First-principles data

ordered In$_{0.75}$Al$_{0.25}$Sb$_{0.25}$P$_{0.75}$ (space group Pmm2) was studied in MACE-MPA-0 (machine-learned potential), where its energy relative to the composition-weighted average of In$_{3}$AlP$_{4}$ and In$_{3}$AlSb$_{4}$ in their Pmm2 forms equals 27.38 meV per atom.